Computed values

r²SCAN gives P3 S1 Th4 in R-3m a mean imaginary dielectric constant ε₂ due to interband transitions at wavelengths of 800 to 2500 nm of 17.
r²SCAN predicts that CoNi3 in P63/mmc has a mean imaginary dielectric constant ε₂ due to interband transitions at wavelengths of 800 to 2500 nm of 37.
r²SCAN predicts that Ir1 Ti4 Zn1 in P4/mmm has a mean imaginary dielectric constant ε₂ due to interband transitions at wavelengths of 800 to 2500 nm of 30.
r²SCAN gives LaMnCuC in P4/nmm a mean imaginary dielectric constant ε₂ due to interband transitions at wavelengths of 800 to 2500 nm of 35.
r²SCAN+U predicts that C1 O5 Ti4 in C2/m has a mean imaginary dielectric constant ε₂ due to interband transitions at wavelengths of 800 to 2500 nm of 7.8.
r²SCAN predicts that DyOsB2 in Pnma has a mean imaginary dielectric constant ε₂ due to interband transitions at wavelengths of 800 to 2500 nm of 24.
r²SCAN predicts that VAgAu2 in P4/mmm has a mean imaginary dielectric constant ε₂ due to interband transitions at wavelengths of 800 to 2500 nm of 44.
r²SCAN gives Co1 Mn1 Nb1 in Imma a mean imaginary dielectric constant ε₂ due to interband transitions at wavelengths of 800 to 2500 nm of 49.
r²SCAN gives Rh1 Sn1 Tb1 in P-62m a mean imaginary dielectric constant ε₂ due to interband transitions at wavelengths of 800 to 2500 nm of 19.
r²SCAN gives Cu4 Ti1 Zn3 in P4/mmm a mean imaginary dielectric constant ε₂ due to interband transitions at wavelengths of 800 to 2500 nm of 39.
r²SCAN gives Al2 Fe1 Pt1 in P4/mmm a mean imaginary dielectric constant ε₂ due to interband transitions at wavelengths of 800 to 2500 nm of 13.
r²SCAN predicts that Hf3 Pt4 Zr1 in Pm has a mean imaginary dielectric constant ε₂ due to interband transitions at wavelengths of 800 to 2500 nm of 29.
r²SCAN gives Al3 Ru4 Ti1 in I4/mmm a mean imaginary dielectric constant ε₂ due to interband transitions at wavelengths of 800 to 2500 nm of 23.
r²SCAN predicts that La5RuSn3 in P63/mcm has a mean imaginary dielectric constant ε₂ due to interband transitions at wavelengths of 800 to 2500 nm of 31.
r²SCAN predicts that HfPdPt in P-3m1 has a mean imaginary dielectric constant ε₂ due to interband transitions at wavelengths of 800 to 2500 nm of 24.
r²SCAN gives Ga4 Hf1 Ta2 in I4/mmm a mean imaginary dielectric constant ε₂ due to interband transitions at wavelengths of 800 to 2500 nm of 38.
r²SCAN predicts that Au5 Mg1 in C2/m has a mean imaginary dielectric constant ε₂ due to interband transitions at wavelengths of 800 to 2500 nm of 29.
r²SCAN gives Cu5 Pd6 Pt1 in Cmmm a mean imaginary dielectric constant ε₂ due to interband transitions at wavelengths of 800 to 2500 nm of 45.
r²SCAN gives Ru2 Y2 Zn3 in C2/m a mean imaginary dielectric constant ε₂ due to interband transitions at wavelengths of 800 to 2500 nm of 36.
r²SCAN predicts that Bi3 In3 Zr10 in P-62m has a mean imaginary dielectric constant ε₂ due to interband transitions at wavelengths of 800 to 2500 nm of 29.
r²SCAN gives La6CoRhPt2 in R3 a mean imaginary dielectric constant ε₂ due to interband transitions at wavelengths of 800 to 2500 nm of 37.
r²SCAN gives Pd4 Pt1 Zr1 in Cmmm a mean imaginary dielectric constant ε₂ due to interband transitions at wavelengths of 800 to 2500 nm of 35.
r²SCAN predicts that Ta2Rh5Ge in Pbam has a mean imaginary dielectric constant ε₂ due to interband transitions at wavelengths of 800 to 2500 nm of 28.
r²SCAN predicts that Pd5 Pt3 in R-3m has a mean imaginary dielectric constant ε₂ due to interband transitions at wavelengths of 800 to 2500 nm of 52.
r²SCAN predicts that Al1 Ta1 in Cmcm has a mean imaginary dielectric constant ε₂ due to interband transitions at wavelengths of 800 to 2500 nm of 26.
r²SCAN predicts that Al1 C1 Nb1 Zr1 in P6_3mc has a mean imaginary dielectric constant ε₂ due to interband transitions at wavelengths of 800 to 2500 nm of 25.
r²SCAN gives Ag8 Au1 In2 in C2/m a mean imaginary dielectric constant ε₂ due to interband transitions at wavelengths of 800 to 2500 nm of 35.
r²SCAN predicts that Nb1 Pd4 Pt4 in I4/mmm has a mean imaginary dielectric constant ε₂ due to interband transitions at wavelengths of 800 to 2500 nm of 50.
r²SCAN predicts that Ge2 Ir1 La2 Rh1 in Pmc2_1 has a mean imaginary dielectric constant ε₂ due to interband transitions at wavelengths of 800 to 2500 nm of 41.
r²SCAN gives In1 Ir1 Mg1 Ti1 in P4mm a mean imaginary dielectric constant ε₂ due to interband transitions at wavelengths of 800 to 2500 nm of 38.
r²SCAN gives Nb2 Si1 in P-62m a mean imaginary dielectric constant ε₂ due to interband transitions at wavelengths of 800 to 2500 nm of 35.
r²SCAN gives Au6Zn2In in C2/m a mean imaginary dielectric constant ε₂ due to interband transitions at wavelengths of 800 to 2500 nm of 49.